Within r2SCAN+rVV10, Hg5GaP2O (space group #2) is found to have a volume of 23.3 Å³ per atom.
Within r2SCAN meta-GGA, Ti7Ge (space group #59) is found to have a volume of 16.6 Å³ per atom.
Within r2SCAN+U, Sr3NiO5 (space group #139) is found to have a volume of 16.9 Å³ per atom.
NiFe2SiO6 (space group #2) was studied in r2SCAN+U, where its volume equals 10.5 Å³ per atom.
Ba2PtHfO6 (space group #194) was studied in r2SCAN meta-GGA, where its volume equals 14.3 Å³ per atom.
Zn2Sb2S5 (space group #36) was studied in r2SCAN+rVV10, where its volume equals 22.2 Å³ per atom.
Within r2SCAN+rVV10, YBiIrSe5 (space group #11) is found to have a volume of 25.5 Å³ per atom.
Within r2SCAN meta-GGA, Hf2Ag3B3 (space group #44) is found to have a volume of 13.7 Å³ per atom.
Within r2SCAN meta-GGA, BaZnTi2N4 (space group P6122) is found to have a volume of 16.8 Å³ per atom.
Within HSE06+D3, C24H20O2N8S16 (space group #2) is found to have a volume of 13.4 Å³ per atom.
MgNpRuO6 (space group P42nm) was studied in r2SCAN meta-GGA, where its volume equals 11.7 Å³ per atom.
Within r2SCAN meta-GGA, KFeSe2 (space group #36) is found to have a volume of 36.0 Å³ per atom.
SnV2O6 (space group #150) was studied in r2SCAN meta-GGA, where its volume equals 10.4 Å³ per atom.
HgCdTe2 (space group R-3m) was studied in r2SCAN+rVV10, where its volume equals 27.7 Å³ per atom.
Within r2SCAN meta-GGA, TiMn2Rh (space group P4/mmm) is found to have a volume of 14.3 Å³ per atom.
AlTiTaN4 (space group #91) was studied in r2SCAN meta-GGA, where its volume equals 10.9 Å³ per atom.